First-principles data

Task: estimate the ωB97M-V//ωB97X-D3(BJ) result for the dissociative attachment process e + SnF$_{3}$I → I + SnF$_{3}$⁻ in the gas phase (remark: not checked against measurements).
Answer: 0 K thermochemical threshold energy -1.75 eV

Task: estimate the PBE0-D3(BJ)//ωB97X-D3(BJ) result for the gas-phase dissociative electron attachment e⁻ + SiCpH2 → SiH2 + Cp⁻ (remark: not checked against measurements).
Answer: 0 K thermochemical threshold energy 0.48 eV

Q: What does PBE0-D3(BJ)//ωB97X-D3(BJ) give for the dissociative attachment process e + OsOF$_{3}$ → F + OsOF$_{2}$⁻ in the gas phase (remark: not checked against measurements)?
A: The 0 K thermochemical threshold energy is 1.31 eV.

Q: What does PBE0-D3(BJ)//ωB97X-D3(BJ) give for the loss of H⁻ from SnH$_{2}$I on gas-phase electron attachment to leave neutral SnHI (remark: not checked against measurements)?
A: The 0 K thermochemical threshold energy is 1.02 eV.